r2SCAN+rVV10 gives RbHoO2 (10-14)/TlF (001), coincidence cell 2 a work of separation per unit area of 0.757 J/m^2, a shortest film–substrate distance of 2.27 angstrom and an interface dipole of -1.08 eV.

r2SCAN+rVV10 with HSE06 band edges gives Cmcm ScGe2(010) on Ima2 Sr2In2O5(100) (remark: this method failed a lab check: a barrier's change between two metals on one substrate) an electron barrier height of -0.126 eV and a hole barrier height of 2.42 eV.

r2SCAN+rVV10 gives a two-layer PdSeO3 slab (remark: this method failed a lab check: normal stiffness) an interlayer normal stiffness of 93.3 GPa/nm.

r2SCAN+rVV10 gives bcc W (110)/tetragonal ZrO2 (100) a shortest film–substrate distance of 2.18 angstrom and an interface dipole of 2.28 eV.

r2SCAN+rVV10 with HSE06 band edges gives δ-NbN (100)/SrHCl (001) (remark: this method failed a lab check: a barrier's change between two metals on one substrate) an electron barrier height of 1.24 eV and a hole barrier height of 3.80 eV.

r2SCAN+rVV10 with HSE06 band edges predicts that ZrSi2 (010)/FeP2 (010), coincidence cell 3 (remark: this method failed a lab check: a barrier's change between two metals on one substrate) has an electron barrier height of 0.381 eV and a hole barrier height of 1.23 eV.

r²SCAN predicts that NASICON-type AgHf2P3O12 has an average volume per atom of 14 Å³ per atom.

r2SCAN+rVV10 predicts that Ru (10-11)/c-BN (110) has a shortest film–substrate distance of 2.03 angstrom and an interface dipole of -0.229 eV.

r2SCAN+rVV10 predicts that Pmmn Cu3Ge(001) on Fm-3m Cu(100), fit 2 has a work of separation per unit area of 2.90 J/m^2, a shortest film–substrate distance of 2.41 angstrom and a contact potential difference of 0.0901 eV.

r2SCAN with HSE06 band edges gives a Sb contact to GaSb (110) (remark: this method failed a lab check: a barrier's change between two contacts on one III–V crystal; this method failed a lab check: a barrier's change between two nitrides or other such compounds on Si or Ge) an electron barrier height of 0.165 eV and a hole barrier height of 0.372 eV. As measured, Sb on GaSb has a Schottky barrier for electrons of 0.42 eV (300 K, n-type, highest reported value).

HSE06 + SOC predicts that the In0.25Al0.25Ga0.5As–In0.5Al0.5As0.75Sb0.25 heterointerface, strained to InP (001) has a conduction band lineup (In0.5Al0.5As0.75Sb0.25 measured from In0.25Al0.25Ga0.5As) of 0.211 eV, a valence band lineup (In0.25Al0.25Ga0.5As measured from In0.5Al0.5As0.75Sb0.25) of -0.132 eV, a computed Eg(In0.25Al0.25Ga0.5As) of 1.04 eV and a computed Eg(In0.5Al0.5As0.75Sb0.25) of 1.12 eV.

r2SCAN+rVV10 with HSE06 band edges gives Ti2AlC (0001)/SiC2N4 (111) (remark: this method failed a lab check: a barrier's change between two metals on one substrate) an electron barrier height of 2.45 eV and a hole barrier height of 3.11 eV.

r2SCAN+rVV10 with HSE06 band edges predicts that a RuAs2 (001)/Ge (110) stack, coincidence cell 3 has a valence band lineup (RuAs2 measured from Ge) of -0.590 eV and a conduction band lineup (RuAs2 measured from Ge) of -0.262 eV.

r2SCAN+rVV10 gives Fm-3m Pt(111) on R-3m As(0001) a work of separation per unit area of 2.06 J/m^2, a shortest film–substrate distance of 2.37 angstrom and a contact potential difference of 1.43 eV.

r²SCAN predicts that orthorhombic Ca3AsN [Pnma, orthorhombic] has a net magnetic moment μ of 0.0 μB per atom.

r2SCAN+rVV10 with HSE06 band edges predicts that the single-layer phosphorene/PdTe2 interface (remark: this method failed a lab check: a barrier's change between two contacts, against spectra) has an electron barrier height of 0.797 eV and a hole barrier height of 0.720 eV.

r2SCAN+rVV10 with HSE06 band edges gives ZrNi3 (0001)/CdTe (111)B, coincidence cell 2 (remark: this method failed a lab check: a barrier's change between two metals on one substrate) an electron barrier height of 0.482 eV and a hole barrier height of 0.809 eV.

r2SCAN+rVV10 with HSE06 band edges predicts that the single-layer ZrS3/NbSe2 interface (remark: this method failed a lab check: a barrier's change between two contacts, against spectra) has an electron barrier height of 1.06 eV and a hole barrier height of 0.968 eV.

evGW0 predicts that tetragonal BaTe3 [P-421m, tetragonal] has a computed E_gap of 1.8 eV.

r2SCAN+rVV10 predicts that RbLaO2 (0001)/WS2 (0001) has a work of separation per unit area of 0.273 J/m^2, a shortest film–substrate distance of 3.34 angstrom and an interface dipole of -2.56 eV.

r2SCAN+rVV10 predicts that TiSe (10-10)/Mo3Si (100) has a work of separation per unit area of 2.45 J/m^2, a shortest film–substrate distance of 2.47 angstrom and a contact potential difference of -0.0599 eV.

r2SCAN+rVV10 with HSE06 band edges predicts that Im-3m Nb(100) on Pcca BiGaO3(001) (remark: this method failed a lab check: a barrier's change between two metals on one substrate) has an electron barrier height of 0.448 eV and a hole barrier height of 2.49 eV.

r2SCAN+rVV10 with HSE06 band edges gives CuPd (110) in contact with SnO2 (110) (rutile type) an electron barrier height of 0.107 eV.

r2SCAN+rVV10 with HSE06 band edges gives Pmmn Cu3Al(100) on Fm-3m CaF2(111) (remark: this method failed a lab check: a barrier's change between two metals on one substrate) an electron barrier height of 3.29 eV and a hole barrier height of 6.20 eV.

r2SCAN+rVV10 with HSE06 band edges predicts that P4/nmm AgLaOS(001) on C2/m In2Ge2O7(110) has a valence band lineup (AgLaOS measured from In2Ge2O7) of 3.00 eV and a conduction band lineup (AgLaOS measured from In2Ge2O7) of 1.52 eV.

r2SCAN+rVV10 predicts that Fm-3m AgBr(100) on Fd-3m Ge(100), fit 3 has a work of separation per unit area of 0.748 J/m^2, a shortest film–substrate distance of 2.46 angstrom and an interface dipole of 0.488 eV.

r2SCAN with HSE06 band edges predicts that a PdGe contact to Ge (110) has an electron barrier height of 0.602 eV and a hole barrier height of 0.0506 eV.

r2SCAN+rVV10 with HSE06 band edges predicts that Fm-3m Ar(111) on Fm-3m PbSe(100) has a valence band lineup (Ar measured from PbSe) of -6.49 eV and a conduction band lineup (Ar measured from PbSe) of 3.61 eV.

r2SCAN+rVV10 predicts that Im-3m Ta(110) on Pnma YScO3(001) (remark: this method failed a lab check: work of separation) has a work of separation per unit area of 2.52 J/m^2.

r2SCAN+rVV10 with HSE06 band edges predicts that RuB2 (110)/SrY2O4 (001) (remark: this method failed a lab check: a barrier's change between two metals on one substrate) has an electron barrier height of 1.85 eV and a hole barrier height of 3.45 eV.

r2SCAN+rVV10 gives 1L-MoSSe/1L-HfS2 a binding energy per unit area of 15.7 meV/Å^2, a d_int of 3.42 angstrom and an interface dipole of -0.0579 eV.

r2SCAN+rVV10 with HSE06 band edges gives Au (100)/AgAlSe2 (110), coincidence cell 3 (remark: this method failed a lab check: a barrier's change between two metals on one substrate) an electron barrier height of 1.04 eV and a hole barrier height of 1.27 eV.